Calculated properties

InGa2Al3N6 [P3m1, no. 156], uniaxial strain ∥ [0001]: -3% by mBJ -> average electron effective mass 0.38 m_0
Bi2Te2Se, free-standing 2D crystal by LDA -> average electron effective mass 0.08 m_0
ordered Cd0.75Zn0.25Se0.5Te0.5 [Cm, no. 8] by r2SCAN -> average electron effective mass 0.09 m_0
SrAl2PbO6 [I-42m, no. 121] by r2SCAN (remark: doubtful: the gap is so narrow that the bands may be inverted) -> average electron effective mass 0.28 m_0